{"formula": "gaseous Rh(C2H4)2(PH2)", "xc": "ωB97X-D3(BJ)", "electric dipole moment [D]": 2.02}
{"formula": "gaseous Al(CH3)(OH)2", "xc": "ωB97X-D3(BJ)", "electric dipole moment [D]": 1.51}
{"formula": "gaseous SiBr3SiBrF2", "xc": "ωB97X-D3(BJ)", "electric dipole moment [D]": 0.82}
{"formula": "gaseous GaC12H33OSi3, the monomer of Ga2(C4H11OSi)2(CH2SiMe3)4 (C4H11OSi has SMILES C[Si](C)(C)C[O-], CH2SiMe3 has SMILES C[Si](C)(C)[CH2-])", "case": "from the crystal with space group P-1, 2 formula units per primitive cell", "xc": "rev-vdW-DF2", "electric dipole moment [D]": 1.63, "lowest ω_harm [1/cm]": 26}
{"formula": "gaseous Ru(NH2NH)(MeCp)", "xc": "ωB97X-D3(BJ)", "electric dipole moment [D]": 2.57}
{"formula": "gaseous RuH(CH2CHCH2)(cod)", "case": "cod: 1,5-cyclooctadiene", "xc": "ωB97X-D3(BJ)", "electric dipole moment [D]": 1.11}
{"formula": "gaseous Ti(CH3)(NH2)Cp2", "xc": "ωB97X-D3(BJ)", "electric dipole moment [D]": 1.26}
{"formula": "gaseous MoO2(NH2)2", "xc": "ωB97X-D3(BJ)", "electric dipole moment [D]": 3.90}